Computed values

## interstitial O near the interface of SiO2 on GaN(1-100), 0.5 Å into the amorphous SiO2 from interface 1, bonded to 2 Si at charge 0, bonded to 2 Si at charge -2
HISS results
remark: one site in one model; a metastable level in HSE06; the defect moves or rebonds away from this site; not converged with the cell's size; the same calculation in HSE06 missed its lab check
transition level above valence band of GaN (-1/-2): 2.78 eV

## a Si dangling bond (backed by three N) with added SH near the interface of Si3N4 on the polar faces of GaN, 5.1 Å into the amorphous Si3N4 from interface 2, the N face, (000-1), of GaN against Si3N4
hybrid DFT (HSE06) results
remark: one site in one model; a metastable level; a lower structure may be missing; the passivant also bonds to other atoms; its rebonding leaves an atom further out short of a bond; the defect moves or rebonds away from this site; the carrier is trapped on other atoms nearby; its depth differs with its charge; this method missed its lab check
transition level above valence band of GaN (+2/+1): 2.63 eV

## O on N's site with added H near the interface of Al2O3 on GaN(0001), 6.2 Å into the GaN from interface 2, the N face, (000-1), of GaN against Al2O3
TASK results
remark: one site in one model; one charge is only metastable; the passivant doesn't stay bonded at the defect; the same calculation in HSE06 missed its lab check
transition level above valence band of GaN (+2/+1): 3.14 eV